DFT results

crystal & case & theory & mean length of the P atom's bonds to the host (in the top atomic layer (a site that bears an adatom)) [Å] & mean length of the P atom's bonds to the host (in the top atomic layer (a threefold site)) [Å] & mean length of the P atom's bonds to the host (in the third atomic layer) [Å] & mean length of the P atom's bonds to the host (in the fifth atomic layer) [Å] \\
\hline
clean GaN(000-1) surface with gallium adatoms in a (2×2) arrangement & neutral P atom on N's site, A = 1.05 nm² per surface cell & r2SCAN+rVV10 & 2.34 & 2.26 & 2.28 & 2.21 \\